Q: What does r²SCAN+rVV10 give for the reaction BH3(g) → BH2* + H* (dissociative adsorption) at two neighbouring rebonded atoms at a step's foot (bare Si and bare Si) on clean Si(001)-(2×1) terraces separated by rebonded SB steps (4.73 nm² cell) (remark: a structure isn't fully relaxed; the steps were kept buckled, though a level form with spins is lower in some methods)?
A: The product-state bond length of the newly formed B–Si bond is 1.92 angstrom and the product-state bond length of the newly formed H–Si bond is 1.49 angstrom.